Calculated properties

Q: What does HSE06 give for Ti2IrSi3 [P4/mmm] (remark: doubtful: it includes the strain energy of another functional's geometry)?
A: The enthalpy of formation is -0.55 eV per atom.

Task: estimate the LDA result for Pb2CdSn3S6 [C2/m] (remark: doubtful: it includes the strain energy of another functional's geometry).
Answer: enthalpy of formation -0.55 eV per atom

Q: What does HSE06 give for Rh2MnAl [P4/mmm]?
A: The enthalpy of formation is -0.99 eV per atom.

Task: estimate the LDA result for Cd3ZnSe2Te2 [R3m].
Answer: enthalpy of formation -0.45 eV per atom

Q: What does RPA@r2SCAN give for Li2Nb2Se3O [P3m1]?
A: The enthalpy of formation is -1.39 eV per atom.

Task: estimate the optB88-vdW result for La2OS2 [P4/nmm].
Answer: enthalpy of formation -2.87 eV per atom

Q: What does MACE-MPA-0 (machine-learned potential) give for Zn3GaAlSe6 [R3m]?
A: The enthalpy of formation is -0.66 eV per atom.

Task: estimate the r2SCAN result for Sr3VAsO8 [R3m].
Answer: enthalpy of formation -2.83 eV per atom